{"compound": "Cd2STe", "space_group": "Pmn21", "system": "at 1.5 GPa", "method": "MS1", "calculated band gap [eV]": 0.8}
{"compound": "rutile SnO2", "space_group": "P42/mnm", "system": "+1% biaxial strain in the (100) plane", "method": "optB88-vdW", "calculated band gap [eV]": 0.6, "measured": "SnO2 (P42/mnm): band gap 3.7 eV (n-type)"}
{"compound": "CsK2TlCl4", "space_group": "P2/m, no. 10", "system": "(001) in-plane biaxial strain of +2.4%, no out-of-plane cell relaxation", "method": "r2SCAN+SOC", "calculated band gap [eV]": 4.2}
{"compound": "Zn2Y2Cu2As3P", "space_group": "Cm, no. 8", "system": "(001) in-plane biaxial strain of +2%, no out-of-plane cell relaxation", "method": "HSE06", "calculated band gap [eV]": 0.5}
{"compound": "Ba2AgAuAsP", "space_group": "Cm", "method": "HSE06", "remark": "doubtful", "calculated band gap [eV]": 0.2}
{"compound": "BaMg2S3", "space_group": "Immm, no. 71", "method": "HSE06", "calculated band gap [eV]": 2.9}
{"compound": "RbK2LaBr6", "space_group": "R3", "method": "N12-SX", "calculated band gap [eV]": 5.9}
{"compound": "TaTiN2", "space_group": "Pmn2_1, no. 31", "method": "PBEsol", "calculated band gap [eV]": 0.0}